Calculated properties

At the r²SCAN level, IrSiO4 [Cmcm, no. 63] shows a density of 7.17 g/cm³, an energy above competing phases of 282 meV/atom and a cohesive energy of 5.56 eV/atom. According to r2SCAN+U, Mo2Si2O7 [C2/m] has a density of 4.61 g/cm³ and an energy above competing phases of 24 meV/atom. According to r²SCAN, Zr2Ti6CrMn6Fe9 [R-3m] has a density of 6.69 g/cm³, an energy above competing phases of 24 meV/atom, a cohesive energy of 4.51 eV/atom and a states at Fermi level of 0.58 per eV per atom. At the r²SCAN level, Rb2NiSe3 (rubidium nickel selenide) [C2/m, no. 12] shows a density of 4.18 g/cm³, an energy above competing phases of 38 meV/atom and a cohesive energy of 3.14 eV/atom.